Simulation summary

Crystal	Space group	Case	Method	E(ε) − E(0) [meV/atom]	Average in-plane stress (tensile positive) [GPa]
MoSe4Te4W3	P3m1, no. 156	(0001) plane strained biaxially by -1%	rev-vdW-DF2	2.974	-1.927
C4Ta3W	C2/m, no. 12	(001) plane strained biaxially by +1.5%	PET-OMAD-S (machine-learned potential)	7.972	7.801